r2SCAN+rVV10 shifted to the HSE06 gap gives Cs$_{4}$InCl$_{5}$ (I4) a refractive index at 589 nm (E ⊥ c) of 1.75 and a n$_{c}$(589 nm) of 1.76.
r²SCAN predicts that Nb$_{2}$GaB (P6$_{3}$/mmc) has an average net Bader charge per Nb atom of 1.17 e, an average net Bader charge per Ga atom of -0.70 e and an average net Bader charge per B atom of -1.64 e.
r²SCAN predicts that barium vanadium trisulfide (Cc) has an elastic stiffness constant C$_{44}$ of 18.6 GPa, an elastic stiffness constant C$_{55}$ of 13.8 GPa, an elastic stiffness constant C$_{66}$ of 24.9 GPa, an elastic stiffness constant C$_{15}$ of 8.2 GPa, an elastic stiffness constant C$_{25}$ of 1.9 GPa and an elastic stiffness constant C$_{35}$ of 7.9 GPa.
r2SCAN+U gives TiV$_{2}$O$_{4}$ (Fd$\bar{3}$m) a compression modulus of 181 GPa.
r2SCAN+rVV10 gives CsRbCaBr4 (I4mm) an average net Bader charge per Cs atom of 0.86 e, an average net Bader charge per Rb atom of 0.88 e, an average net Bader charge per Ca atom of 1.54 e and an average net Bader charge per Br atom of -0.82 e.
HSE06 gives BaOsCl$_{6}$ (R$\bar{3}$m) a computed minimum vertical gap between the valence and conduction bands of 1.70 eV.
r²SCAN gives SrRh2SnBi (P4/nmm) a Sr-4d N(E$_{F}$) per eV per Sr atom of 0.49, a Rh-4d N(E$_{F}$) per eV per Rh atom of 0.77, a Sn-5s N(E$_{F}$) per eV per Sn atom of 0.039, a Sn-5p N(E$_{F}$) per eV per Sn atom of 0.56, a Bi-6s N(E$_{F}$) per eV per Bi atom of 0.031 and a Bi-6p N(E$_{F}$) per eV per Bi atom of 0.47.
r²SCAN predicts that CdSO₄·H₂O (P2₁/c) has an elastic stiffness constant C$_{46}$ of -5.8 GPa.